Computed values

compound  symmetry  theory  theoretical smallest direct gap [eV]
BaAu$_{2}$SnTe$_{2}$Se$_{2}$  C2, no. 5  hybrid DFT (HSE06)  1.391